Calculated properties

## PbB6O4N4 (space group No. 5)
r2SCAN results
formation energy: -1.76 eV per atom

## Sr2Rh5B4 (space group No. 69)
PBE results
formation energy: -0.56 eV per atom

## Tl3Fe2Br2Cl7 (space group No. 12)
r²SCAN+U+rVV10 results
formation energy: -1.05 eV per atom

## NaRhSb (space group No. 129)
r2SCAN results
formation energy: -0.51 eV per atom

## K2Fe2PdO5 (space group No. 74)
r2SCAN results
formation energy: -1.51 eV per atom

## Ag3Al2Te4I (space group No. 1)
r²SCANh results
formation energy: -0.45 eV per atom

## NaLiSi3O7 (space group No. 20)
r2SCAN results
formation energy: -2.80 eV per atom

## RhSeI (space group No. 156)
r²SCAN+rVV10 results
formation energy: -0.38 eV per atom

## FeSCl (space group No. 29)
r²SCAN+rVV10 results
formation energy: -0.73 eV per atom

## CaB2O2(OH)4 (space group C2/c)
r²SCAN+rVV10 results
formation energy: -2.11 eV per atom

## Lu13Ni2Ga3 (space group No. 71), nonmagnetic calculation
r2SCAN results
formation energy: -0.29 eV per atom

## Cd2Mn3O8 (space group No. 166)
r2SCAN results
formation energy: -1.83 eV per atom

## Mn2TiO6 (space group No. 1)
r²SCAN+rVV10 results
formation energy: -2.47 eV per atom

## KCdAs (space group P63/mmc)
r2SCAN results
formation energy: -0.54 eV per atom

## Lu2O3 (space group No. 148)
r2SCAN results
formation energy: -3.83 eV per atom
measured: Lu2O3 (Ia-3): formation enthalpy -1878.2 kJ/mol (298.15 K)

## Ca3MgNi6B2 (space group No. 166)
r2SCAN results
formation energy: -0.27 eV per atom